* an extra Ni atom in amorphous AlN, charge +1, mean over cells' lowest sites: DFT (r2SCAN) (remark: a learned potential made the glass) Bader charge of Ni 0.28 e, N↑ − N↓ 1 Bohr magnetons
* cubic RuSi (Pm-3m), Ni<sub>Ru</sub> center: DFT (r2SCAN) Bader charge on Ni -0.22 e, magnetic moment on the Ni atom 0.47 Bohr magnetons, relaxation volume -1.5 Å³, shortest nickel-silicon distance 2.50 Å, shortest nickel-ruthenium distance 2.89 Å
* cubic W (Pm-3n), Ni<sub>W</sub> center, most stable of the symmetry-inequivalent sites: DFT (r2SCAN) Bader charge on Ni -0.56 e, magnetic moment on the Ni atom 0 Bohr magnetons, relaxation volume -6.0 Å³, shortest nickel-tungsten distance 2.78 Å
* Ni atom inserted into amorphous La<sub>2</sub>Si<sub>2</sub>O<sub>7</sub>, 0 charge state, average over supercells: DFT (r2SCAN) (remark: a learned potential made the glass) Q<sub>Bader</sub>(Ni) at the initial minimum of the migration path 0.18 e, initial-state total magnetic moment for migration 0.0 Bohr magnetons, d<sub>min</sub>(Ni–X), X = any atom, migration initial state 1.80 Å, deformation energy of the glass, initial site of the hop 0.53 eV